Simulation summary

DFT (PBEsol) predicts that monoclinic NaSbO$_2$ (sodium metaantimonite) [C2/c] has a hole effective mass (harmonic mean over directions) of 0.853 m0, a VRH shear modulus G of 23.31 GPa, a polycrystalline Young's modulus (Hill) of 58.70 GPa, a Voigt-Reuss-Hill Poisson ratio ν$_{VRH}$ of 0.259 and a v$_L$ (polycrystal) of 3.841 km s⁻¹.
rSCAN predicts that monoclinic BaTa$_2$Se$_2$S$_4$ [Cm] has a hole effective mass (harmonic mean over directions) of 0.542 m0.
TASK gives hexagonal InS (indium(II) sulfide) [P6$_3$/mmc] (at 2 GPa) a hole effective mass (harmonic mean over directions) of 0.407 m0.
hybrid DFT (HSE06) gives rhombohedral ScVB$_2$O$_6$ [R-3] (remark: doubtful) a hole effective mass (harmonic mean over directions) of 3.412 m0.
r²SCAN+rVV10 gives tetragonal CS$_2$ (carbon bisulfide) [P4$_2$/mnm] (at 1.5 GPa) (remark: doubtful) a hole effective mass (harmonic mean over directions) of 0.808 m0.
DFT (r2SCAN) gives monoclinic In$_2$BAl$_5$N$_8$ [Cm] a hole effective mass (harmonic mean over directions) of 1.103 m0.
rMS-RPBEl gives trigonal CsAsO$_2$ (caesium metaarsenite) [P3$_1$21] a hole effective mass (harmonic mean over directions) of 1.159 m0.
rev-vdW-DF2 predicts that trigonal SiP$_2$O$_6$F$_2$ [P-3] (remark: doubtful) has a hole effective mass (harmonic mean over directions) of 2.824 m0.
DFT (r2SCAN) gives cubic Cs$_2$NaCoC$_6$N$_6$ [Fm-3m] (+2.4% biaxial strain in the (001) plane) (remark: doubtful) a hole effective mass (harmonic mean over directions) of 4.866 m0.
r²SCAN-L gives CO2 [Pa-3] (at 8 GPa) a hole effective mass (harmonic mean over directions) of 3.129 m0.
DFT (PBEsol) predicts that Al8PAs5Sb2 [R3m] (+1% biaxial strain in the (11-20) plane) (remark: doubtful: the gap is so narrow that the bands may be inverted) has a hole effective mass (harmonic mean over directions) of 0.259 m0.
DFT (r2SCAN) predicts that rhombohedral ordered Mg$_{0.5}$Zn$_{0.5}$S$_{0.5}$Se$_{0.5}$ [R3m] has a hole effective mass (harmonic mean over directions) of 0.481 m0.
optB86b-vdW gives tetragonal Cs$_2$ScI$_5$ [P4/mmm] (remark: doubtful) a hole effective mass (harmonic mean over directions) of 0.955 m0.
DFT (PBEsol) gives rhombohedral NaLaTl$_2$I$_6$ [R3] a hole effective mass (harmonic mean over directions) of 1.397 m0, a VRH shear modulus G of 3.31 GPa, a polycrystalline Young's modulus (Hill) of 9.20 GPa, a c$_{11}$ of 20.14 GPa and a c$_{12}$ of 14.90 GPa.
GLLB-SC gives tetragonal MgPbP$_2$ [I-42d] a hole effective mass (harmonic mean over directions) of 0.276 m0.
TASK gives rhombohedral AuCN (gold monocyanide) [R3m] a hole effective mass (harmonic mean over directions) of 1.634 m0.